Task: estimate the PBE result for a (010) film of IrNiSi2 (about 12 Å thick (on the ordered crystal's own axes)).
Answer: DOS near E_F (about ±0.2 eV) 0.352 states/eV per atom

Q: What does vdW-DF-cx give for ThCr2Si2-type BaPd2As2 [I4/mmm]?
A: The DOS near E_F (about ±0.2 eV) is 0.430 states/eV per atom.

Task: estimate the r²SCAN result for 1T-PtSe2.
Answer: DOS near E_F (about ±0.2 eV) 0.195 states/eV per atom and Fermi velocity averaged over the Fermi surface 4.650 10⁵ m/s

Task: estimate the PBE result for the (100) surface of TiTaSi2 [Immm] (5.3 Å film).
Answer: DOS near E_F (about ±0.2 eV) 0.789 states/eV per atom

Task: estimate the PBEsol result for face-centered cubic Rh.
Answer: DOS near E_F (about ±0.2 eV) 1.263 states/eV per atom and Fermi velocity averaged over the Fermi surface 6.237 10⁵ m/s

Q: What does PBE give for SnSi3C2Ge2 [P3m1]?
A: The DOS near E_F (about ±0.2 eV) is 0.121 states/eV per atom, the G_H is 56.33 GPa, the VRH Young's modulus is 140.4 GPa, the elastic modulus C11 is 154.6 GPa, the elastic modulus C12 is 64.22 GPa and the elastic modulus C13 is 39.30 GPa.

Task: estimate the PBE result for BaBiPd2Sb(010) surface [Pmm2] (d_slab = 12.2 Å).
Answer: DOS near E_F (about ±0.2 eV) 0.560 states/eV per atom

Q: What does PBE give for a sheet of MoReS4 [Cm] (1 layer)?
A: The DOS near E_F (about ±0.2 eV) is 0.503 states/eV per atom.

Task: estimate the LDA result for a (010)-oriented film of Mo2W (~9 Å thick ({110} of the parent cubic lattice)).
Answer: DOS near E_F (about ±0.2 eV) 0.940 states/eV per atom

Q: What does PBE give for Ag(0001) surface [R-3m] (d_slab = 14.2 Å)?
A: The DOS near E_F (about ±0.2 eV) is 0.289 states/eV per atom.

Task: estimate the PBE result for NiSi2(111) surface [Fm-3m] (d_slab = 15.5 Å).
Answer: DOS near E_F (about ±0.2 eV) 0.321 states/eV per atom

Q: What does PBE give for C14 HfOs2(10-10) surface (d_slab = 13.5 Å)?
A: The DOS near E_F (about ±0.2 eV) is 1.138 states/eV per atom.

Task: estimate the LDA result for HfSi4Ta(100) surface [Pmma] (d_slab = 5.4 Å) (remark: doubtful).
Answer: DOS near E_F (about ±0.2 eV) 0.383 states/eV per atom

Task: estimate the PBE result for N3Ti2Zr(10-10) surface [P-3m1] (d_slab = 8.0 Å).
Answer: DOS near E_F (about ±0.2 eV) 0.547 states/eV per atom

Task: estimate the PBE result for O4SiW(100) surface [Cmmm] (d_slab = 9.5 Å).
Answer: DOS near E_F (about ±0.2 eV) 0.115 states/eV per atom

Q: What does PBEsol give for Cu5Ir [C2/m]?
A: The DOS near E_F (about ±0.2 eV) is 0.575 states/eV per atom.